With HSE, we obtain for an O vacancy with added 2 H near the interface of amorphous Al2O3 on ZnO(11-20) (0.5 angstroms inside the ZnO from interface 1) (remark: one site in one model; the passivant doesn't stay bonded at the defect; this method missed its lab check) an isotropic hyperfine coupling constant A_iso of the 67Zn nucleus with the most spin density, charge state +3 of 209.1 MHz.